Calculated properties

| Compound | Symmetry | Case | Method | Result | lab value |
|---|---|---|---|---|---|
| CuAlTe2 | I-42d, #122 | temperature: 300 | Boltzmann equation in PET-MAD, on a structure that the potential relaxed and DFT didn't | mean lattice thermal conductivity κL at 300 K (BTE, machine learning potential) 10.72 W/(m·K); lattice thermal conductivity along the most conductive direction at 300 K from the Boltzmann transport equation with a machine-learned potential 10.76 W/(m·K); smallest eigenvalue of κ_lat (ML potential, phonon BTE, T = 300 K) 10.70 W/(m·K); anisotropy factor κ_lat(max)/κ_lat(min) at T = 300 K from the BTE with MLIP force constants 1.00; orientation-averaged phonon thermal conductivity at 300 K excluding phonon-isotope scattering (BTE with MLIP force constants) 10.96 W/(m·K); MLIP-BTE average phonon linewidth normalized by frequency at 300 K 0.94 % | thermal conductivity 0.032 W/(cm K) (chalcopyrite) |
| Ti2Pd2In | P4/mbm, #127 | - | DFT (r2SCAN) | calculated energy band gap 0.00 eV | - |
| ZnIn2Ga2O7 | P63mc, #186 | temperature: 300 | Boltzmann equation in r2SCAN | lattice thermal conductivity (κxx + κyy + κzz)/3 at 300 K in r2SCAN 18.0 W/(m·K); lowest principal lattice thermal conductivity at 300 K from the phonon Boltzmann equation with r2SCAN force constants 12.73 W/(m·K); lattice thermal conductivity anisotropy ratio κ_max/κ_min at 300 K (BTE, r2SCAN) 1.62; average phonon linewidth-to-frequency ratio at 300 K from the Boltzmann transport equation with r2SCAN 1.47 %; r2SCAN BTE coherent share of κ_lat at 300 K 1.89 % | - |
| Y3AgCuAuTe6 | Cm, #8 | - | perturbation theory (r2SCAN) | electronic dielectric constant supplied to AMSET 9.5 | - |